Computed values

Formula & Symmetry & Case & Method & Remark & Result \\
\hline
monoclinic Pd5Mn2Mg & C2/m, No. 12 & Zn replacing Pd (next to 2 Mg, 4 Mn and 6 Pd), 1 in 20 & DFT-r2SCAN & - & lattice parameter a 5.684 angstrom; cell parameter along the b axis 5.686 angstrom; lattice parameter c 7.951 angstrom; average distance from the dopant site to its 12 nearest neighbors 2.763 angstrom; relative change in volume per atom -0.222 % \\
Pd3Ni5Ge4 & Pm & Cu substituting for Pd (site 1 of 3), 1 in 6 & DFT-r2SCAN & - & lattice parameter a 5.071 angstrom; cell parameter along the b axis 3.706 angstrom; lattice parameter c 8.224 angstrom; average distance from the dopant site to its 13 nearest neighbors 2.724 angstrom; relative change in volume per atom -1.187 % \\
Pd2AuSe3 & P-3m1 & Sb substituting for Au, 1 in 6 & DFT-r2SCAN & - & lattice parameter a 7.425 angstrom; lattice parameter c 5.068 angstrom; average distance from the dopant site to its 6 nearest neighbors 2.855 angstrom; relative change in volume per atom 0.764 % \\
CaMg2Rh & Pnma & Mn substituting for Mg, 1 in 16 & DFT-PBEsol & - & lattice parameter a 7.771 angstrom; cell parameter along the b axis 7.791 angstrom; lattice parameter c 5.596 angstrom; average distance from the dopant site to its 12 nearest neighbors 3.055 angstrom; relative change in volume per atom -0.953 % \\
monoclinic Zr8C3N2 & C2/m, No. 12 & - & DFT-r2SCAN & - & lattice parameter a 11.43 angstrom; cell parameter along the b axis 6.596 angstrom; lattice parameter c 5.747 angstrom \\
tetragonal TaCs2ClBr5 & I4mm, No. 107 & vanadium replacing Ta, 1 in 4 & DFT-r2SCAN & - & lattice parameter a 7.709 angstrom; lattice parameter c 10.68 angstrom; average distance from the dopant site to its 6 nearest neighbors 2.578 angstrom; relative change in volume per atom 1.071 % \\
monoclinic ZnCaP & C2/m, No. 12 & - & DFT-r2SCAN & - & lattice parameter a 9.819 angstrom; cell parameter along the b axis 4.074 angstrom; lattice parameter c 6.457 angstrom; density 3.571 g/cm³; mean NN distance 2.606 angstrom; conventional-cell β 100.7 ° \\
orthorhombic WSeTe & Pmmn, No. 59 & - & r²SCAN+rVV10 & - & lattice parameter a 3.419 angstrom; cell parameter along the b axis 13.87 angstrom; lattice parameter c 5.917 angstrom \\
tetragonal Mn2LaBaS5 & P4/mmm, No. 123 & - & DFT-r2SCAN & not the ground state & lattice parameter a 4.771 angstrom; lattice parameter c 9.153 angstrom \\
tetragonal Au4MgSr2Ge3 & P-4m2, No. 115 & - & DFT-r2SCAN & - & lattice parameter a 4.465 angstrom; lattice parameter c 10.90 angstrom \\
tetragonal FeMn2B2 & P4/mbm, No. 127 & S replacing B, 12.5% S & DFT-r2SCAN & - & lattice parameter a 5.562 angstrom; lattice parameter c 3.059 angstrom; mean dopant–nearest-neighbour distance 1.986 angstrom; relative change in volume per atom 5.972 % \\
W2As3 & C2/m & Li substituting for W (6-fold site), 1 in 12 & DFT-r2SCAN & - & lattice parameter a 13.33 angstrom; cell parameter along the b axis 3.341 angstrom; lattice parameter c 9.656 angstrom; average distance from the dopant site to its 6 nearest neighbors 2.593 angstrom; relative change in volume per atom 0.484 % \\
clinoenstatite-type MgGeO3 & - & Pt replacing Mg (site 1 of 2), 1 in 8 & DFT-HSE06 & - & lattice parameter a 9.648 angstrom; cell parameter along the b axis 8.902 angstrom; lattice parameter c 5.237 angstrom; average distance from the dopant site to its 6 nearest neighbors 2.236 angstrom; relative change in volume per atom 1.595 % \\
triclinic Hg3As2Cl2 & P-1, No. 2 & P replacing As, 1 in 10 & r²SCAN+D3(BJ) & - & lattice parameter a 4.373 angstrom; cell parameter along the b axis 5.948 angstrom; lattice parameter c 8.332 angstrom; average distance from the dopant site to its 3 nearest neighbors 2.395 angstrom; relative change in volume per atom -0.670 % \\
V & Im-3m & Ti substituting for V, 1 in 32 & DFT-r2SCAN & - & lattice parameter a 2.991 angstrom; average distance from the dopant site to its 8 nearest neighbors 2.652 angstrom; relative change in volume per atom 0.801 % \\
Rh4CoAl5 & P4/mmm & - & DFT-PBEsol & - & lattice parameter a 2.950 angstrom; lattice parameter c 14.68 angstrom \\
WMo2VTe8 & P-6m2 & - & r²SCAN+rVV10 & - & lattice parameter a 3.556 angstrom; lattice parameter c 28.24 angstrom \\
BaPdCl4 & Pbcn & Cu substituting for Pd, 1 in 4 & DFT-HSE06 & - & lattice parameter a 6.971 angstrom; cell parameter along the b axis 12.66 angstrom; lattice parameter c 7.613 angstrom; average distance from the dopant site to its 4 nearest neighbors 2.276 angstrom; relative change in volume per atom -0.386 % \\
tetragonal AgMgSb & I-4c2, No. 120 & Cd replacing Ag (9-fold site), 1 in 8 & DFT-r2SCAN & doubtful: the cells may differ in a second way, such as a distortion that only some of them made, so their differences needn't come from the stated change & lattice parameter a 9.085 angstrom; lattice parameter c 13.33 angstrom; average distance from the dopant site to its 9 nearest neighbors 3.040 angstrom \\
orthorhombic InAu3Y3Mg2 & Amm2, No. 38 & - & DFT-r2SCAN & - & lattice parameter a 3.979 angstrom; cell parameter along the b axis 13.24 angstrom; lattice parameter c 7.736 angstrom; density 8.322 g/cm³; mean NN distance 2.884 angstrom; closest atom–atom distance 2.720 angstrom \\
monoclinic Ga4In2As5Sb & Pm, No. 6 & - & DFT-r2SCAN & - & lattice parameter a 7.250 angstrom; cell parameter along the b axis 4.152 angstrom; lattice parameter c 10.21 angstrom \\
monoclinic Sn2AgAs3 & Cc, No. 9 & Ge replacing As (site 1 of 3), 1 in 18 & DFT-r2SCAN & - & lattice parameter a 7.386 angstrom; cell parameter along the b axis 12.92 angstrom; lattice parameter c 7.368 angstrom; average distance from the dopant site to its 4 nearest neighbors 2.618 angstrom; relative change in volume per atom -0.135 % \\
triclinic Zr5S2Se8 & P-1, No. 2 & As replacing S, 1 in 4 & r²SCAN+D3(BJ) & - & lattice parameter a 3.774 angstrom; cell parameter along the b axis 7.133 angstrom; lattice parameter c 14.39 angstrom; average distance from the dopant site to its 3 nearest neighbors 2.659 angstrom; relative change in volume per atom -0.945 % \\
hexagonal SnAgSc & P63mc, No. 186 & - & DFT-r2SCAN & - & lattice parameter a 4.585 angstrom; lattice parameter c 7.088 angstrom; density 6.989 g/cm³; mean NN distance 2.805 angstrom; closest atom–atom distance 2.742 angstrom \\
orthorhombic GaAu2Ba5 & Fmmm, No. 69 & Li replacing Au, 1 in 8 & DFT-PBEsol & - & lattice parameter a 12.35 angstrom; cell parameter along the b axis 12.30 angstrom; lattice parameter c 15.55 angstrom; mean dopant–nearest-neighbour distance 2.642 angstrom; relative change in volume per atom 1.017 % \\
Sc2BiTe & R-3m & - & DFT-r2SCAN & - & lattice parameter a 4.213 angstrom; lattice parameter c 20.63 angstrom; density 6.700 g/cm³; mean NN distance 2.973 angstrom; closest atom–atom distance 2.967 angstrom \\
D022 Pt3V & I4/mmm, No. 139 & Pd replacing Pt (site 1 of 2), 1 in 24 & DFT-r2SCAN & - & lattice parameter a 3.863 angstrom; lattice parameter c 7.886 angstrom; average distance from the dopant site to its 12 nearest neighbors 2.750 angstrom; relative change in volume per atom -0.110 % \\
rhombohedral Sn2ZnFeO6 & R3, No. 146 & - & DFT-r2SCAN & - & lattice parameter a 5.318 angstrom; lattice parameter c 14.12 angstrom \\
hexagonal PtCa2Ge3 & P6/mmm, No. 191 & Al replacing Ge, 1 in 12 & DFT-r2SCAN & - & lattice parameter a 8.474 angstrom; lattice parameter c 4.239 angstrom; average distance from the dopant site to its 3 nearest neighbors 2.425 angstrom; relative change in volume per atom 0.705 % \\
monoclinic AlGa3N3As & Cm, No. 8 & - & DFT-r2SCAN & - & lattice parameter a 12.53 angstrom; cell parameter along the b axis 3.353 angstrom; lattice parameter c 5.873 angstrom; conventional-cell β 117.8 ° \\
tetragonal CuAg6 & I4/mmm, No. 139 & - & DFT-r2SCAN & - & lattice parameter a 2.892 angstrom; lattice parameter c 27.54 angstrom \\
orthorhombic Nb2B & Pnnm, No. 58 & - & DFT-r2SCAN & - & lattice parameter a 5.130 angstrom; cell parameter along the b axis 5.476 angstrom; lattice parameter c 3.193 angstrom; density 7.281 g/cm³; mean NN distance 2.240 angstrom; mean separation ⟨d⟩ between boron and its 6 closest neighbors 2.253 angstrom \\